Calculated properties

Task: estimate the r2SCAN result for the point defect B_i in niobium trialuminide (NbAl3) (I4/mmm, No. 139) (lowest-energy site, B coordinated by 4 Al and 2 Nb).
Answer: d_min(B-Al) 2.03 Å, d_min(B-Nb) 2.09 Å and B offset from the nearest ideal Nb position 1.92 Å